Computed values

At the r2SCAN meta-GGA level, NaRhBr$_6$ (R-3) shows an enthalpy of formation of -0.72 eV/atom.